Computed values

BiFe₂AlO₆ [R3] ((0001) plane strained biaxially by -0.8%) was studied in SCAN, where its magnetic moment per atom equals 0.00 μ_B/atom.